Computed values

| crystal | system | functional | remark | harmonic vibrational wavenumber ν̃ [cm⁻¹] |
|---|---|---|---|---|
| a-SiO2 (4.1 OH/nm²) | band of the antisymmetric C-H stretch of CH3 bonded to N (the highest in wavenumber of 3 such; one mode per cell) at the reacting site before the step O-H* + (O)2Hf(NEtMe)2* → (O)3Hf(NEtMe)* + HNEtMe (earlier: Hf(NEtMe)4 binds at O-H and loses NEtMe as HNEtMe, then the grafted group loses NEtMe as HNEtMe to another O-H), slab model with a cell area of 1.5 nm² | DFT-PBEsol | such values missed their lab check in r2SCAN+rVV10; one small patch, and a learned potential made the glass | 3033 |